[HSE06 ΔSCF on r2SCAN+rVV10 geometries] amorphous InGaZnO4 with 6.9 OH per nm², Ga atom (in CH4GaO; bonded to C and O, and to 2 O of the surface) of the adsorbed product of the step O-GaMe2* + H2O → O-GaMe(OH)* + CH4 (earlier: GaMe3 binds at O-H and loses Me as CH4), coverage 0.86 per nm² (remark: its lab check passed, but had no case like this; one small patch, and a learned potential made the glass; the surface is metastable, as it has a lower form; the product may have lower forms): core-level Ga 2p3/2 binding-energy shift (relative to the substrate's own line) = 0.71 eV
[DFT (r2SCAN)] N_O in amorphous In-Ga-Zn-O (In:Ga:Zn = 10:1:1), charge +1, as N bonded to an O, with O bonded to In at 2.18 Å, In at 2.24 Å, and N bonded to Zn at 2.05 Å, In at 2.09 Å, In at 2.13 Å (remark: a learned potential made the glass): O-N bond length = 1.482 Å, highest harmonic wavenumber of the defect's atoms, with the host held = 848 cm-1, Bader charge of that O = -0.88 e, Bader charge of that N = -0.84 e
[LAK + Boltzmann transport] bare, flat fcc Ir(211) surface, p(1×1) cell (remark: the same calculation in r2SCAN missed its lab check): diffuseness 1 - p of electron scattering (share of drift momentum lost, 0 if specular) = 0.677, added resistivity times thickness per surface of a thick film (averaged over current directions) = 4.66 μΩ cm nm, added resistivity times thickness per surface of a thick film (current along [01-1]) = 3.54 μΩ cm nm, added resistivity times thickness per surface of a thick film (current along [1-1-1]) = 5.78 μΩ cm nm, diffuseness 1 - p of electron scattering (share of drift momentum lost, 0 if specular) (before relaxation) = 0.688, added resistivity times thickness per surface of a thick film (if it were fully diffuse) = 6.89 μΩ cm nm
[hybrid DFT (HSE06)] beta-Si3N4 (P63/m), Rh on Si's site (remark: less sure for a partly filled d or f shell; the host's gap may be too narrow): transition level above valence band (+1/0) = 1.12 eV, transition level below conduction band (+1/0) = 4.65 eV, transition level above valence band (0/-1) = 2.13 eV, transition level below conduction band (0/-1) = 3.63 eV, transition level above valence band (-1/-2) = 3.31 eV, transition level below conduction band (-1/-2) = 2.45 eV
[ωB97M-V/SMD//B3LYP-D4] Si–O hydrolysis (cluster: Si(OSiH3)3-OH, model for: SiO2, reagent and solvent: water), associative route in pure H₂O, 3 explicit waters in addition to the reactants (remark: this method missed its lab check; in ωB97M-V/SMD it lies below a neighboring minimum, so is no barrier from that side): Gibbs energy of the first transition state relative to the separated reactants (Si-O forms, 25 °C) = 53.6 kJ/mol, Gibbs energy of the second transition state relative to the separated reactants (H transfer, 25 °C) = 77.8 kJ/mol, Gibbs energy of the third transition state relative to the separated reactants (H transfer, 25 °C) = 75.7 kJ/mol, Gibbs energy of the fourth transition state relative to the separated reactants (Si-O breaks, 25 °C) = 48.7 kJ/mol
[B3LYP-D4/C-PCM with 12 explicit outer waters] aqueous [Ti(C6H5O7)(OH)(H2O)2], octahedral, singlet, ligand bound by 1 alcohol O and 2 carboxyl O, protonated at carboxyl O; ligand, in any protonation state: citrate: mean bond length from Ti to the ligand's alcohol O = 1.864 Å, mean bond length from Ti to the ligand's carboxyl O = 2.048 Å, mean bond length from Ti to hydroxide = 1.761 Å, mean bond length from Ti to water = 2.074 Å, number of hydrogen bonds donated to the outer waters = 5, number of hydrogen bonds accepted from the outer waters = 6
[RPBE//r2SCAN+rVV10] initially bare monoclinic HfO2(-111), after replacing 5.3 O per nm² by S, reaction O(surface) + 1/2 S2(g) → S(surface) + 1/2 O2(g), 1.31 nm² cell (remark: not checked against measurements): mean reaction energy (from zero up to this coverage) = 1.89 eV
[HSE06 ΔSCF on r2SCAN+rVV10 geometries] silanol-terminated SiO2 (α-cristobalite, (101) face) with 4.9 single ≡Si–OH sites per nm², Cl atom (in Cl2H2MoO2; bonded to Mo; accepting 2 H bonds from O) of the adsorbed product of the step O-MoCl3(OH)* + H2O → O-MoCl2(OH)2* + HCl (earlier: MoCl5 binds at O-H and loses Cl as HCl, then H2O replaces the grafted group's Cl with OH, releasing HCl), surface concentration Γ = 0.61 nm⁻² (remark: not checked against measurements; the product may have lower forms): core-level Cl 2p3/2 binding-energy shift (relative to Cl bonded to H in gaseous HCl) = -2.72 eV
[rev-vdW-DF2] O2* dissociation to 2 O* on acac/Ru(0001) at 2.5 acac/nm², 1.59 nm² cell, acac: acetylacetonate (remark: this method missed its lab check on clean surfaces' barriers; the barrier may be far too high, as the top wasn't joined to the reactant; no saddle, as the path falls straight to the products): energy of the proposed path's top above the separately adsorbed products = 3.73 eV
[ωB97X-D3(BJ)] gas-phase conversion of SiH3N(CH3)2 to CH3N(CH3)SiH2SiH3 via silylation by SiH4 with release of H2: Si-Si distance (new bond in the first product) = 2.33 Å, Si-Si Mayer bond order (new bond in the first product) = 0.94, Hirshfeld charge on the Si at the reaction site in the first product = 0.26 e, H-H distance (new bond in the second product) = 0.76 Å, H-H Mayer bond order (new bond in the second product) = 1.00
[r2SCAN+rVV10] Si(001)-(2×1) surface terminated with hydrogen except at the reaction site, band of the Ge-H stretch of GeH bonded to three Si (one mode per cell) at the reacting site after the step Cl* + H* → HCl(g) (with one atom from each of two neighbouring top atoms that aren't dimerised (SiH-Cl and GeH-H); each site atom also has an outer H), 2.4 nm² supercell (remark: not checked against measurements; this method's intensities are noisy on Si and Ge, and weak ones by twofold or more; the product may have lower forms): infrared intensity (per cell, field normal to the surface) = 27 km/mol
[ωB97M-V with measured sublimation enthalpies] reaction Mo(PhMe)2(g) + 14 H2O(g) → Mo(s) + 14 CO(g) + 22 H2(g) (remark: this method missed its lab check): reaction enthalpy at 298 K = 16.59 eV